Crystal & Case & Theory & Remark & Core-level Ru 3d5/2 binding-energy shift (relative to Ru bonded to 7 C in gaseous Ru(chd)(CO)3, after adding the adsorbate-free surface's work function) [eV] \\
\hline
clean W(110) & Ru atom (bonded to 5 C, and to 2 W of the surface) of intact adsorbed tricarbonyl(1,3-cyclohexadiene)ruthenium, adsorbate coverage of 0.88 per nm² & RPBE ΔSCF on r2SCAN+rVV10 geometries & not checked against measurements; partly dissociated, with a bond stretched by over 18%; less sure for a transition metal in a compound & -2.35 \\